Calculated properties

DD-PBE0 on HSE06 geometries predicts that Ge on Si's site next to a vacancy of O in alpha-quartz SiO2 [P3221] (charge -1, spin 1/2, about C1 symmetry, nucleus: O with 1 Si at 1.58 Å and 1 Ge at 1.84 Å, 1.84 Å from the atom with the most spin) (remark: a lower, rearranged state exists) has an isotropic part of the ¹⁷O hyperfine tensor of -26.0 MHz, an anisotropic ¹⁷O hyperfine coupling constant b (A∥ = a + 2b) of -3.95 MHz, a ¹⁷O quadrupole coupling constant of -5.56 MHz and a Voronoi atomic spin population ρ of 0.023 electrons.